Simulation summary

Compound, Symmetry, Functional, Average Ag Bader charge [e], Average Pt Bader charge [e], Average I Bader charge [e]
Ag2PtI6, P-31m, r2SCAN+rVV10, 0.38, 0.15, -0.15